When Pt2TiAl (space group I4/mmm, tetragonal) is calculated with r2SCAN, the mean atoms-in-molecules (AIM) charge on Pt is -1.72 e, the mean atoms-in-molecules (AIM) charge on Ti is 1.58 e and the mean atoms-in-molecules (AIM) charge on Al is 1.87 e.